CoTiTa3O10 in P42nm
functional: r²SCAN
shear modulus: 86 GPa
Young's modulus: 226 GPa

Ru4SnGe2Si in P1
functional: r²SCAN
shear modulus: 89 GPa
Young's modulus: 230 GPa

Cu5Mo4O12 in C2/m
functional: r²SCAN
shear modulus: 35 GPa
Young's modulus: 95 GPa

Os3Ti2Si in P6_3/mmc
functional: r²SCAN
shear modulus: 39 GPa
Young's modulus: 110 GPa

W3TiKSi8N16 in P-6m2
functional: r²SCAN
shear modulus: 56 GPa
Young's modulus: 141 GPa

OsMo3Ta4 in Pmmm
functional: r²SCAN
shear modulus: 114 GPa
Young's modulus: 299 GPa

Cu3Pt4 in P6_3/mmc
functional: r²SCAN
shear modulus: 78.1 GPa
Young's modulus: 210 GPa

Ti4N5H in I4
functional: r²SCAN
shear modulus: 177 GPa
Young's modulus: 428 GPa